LiLuSTe (P3m1), (11-20) surface, 12.2 Å film
functional: r2SCAN+D3(BJ)+SOC
surface energy γ: 0.74 J/m2

aluminum orthoniobate(001) surface (P2/c, monoclinic), film thickness 9.7 Å
functional: HSE06
surface energy γ: 1.40 J/m2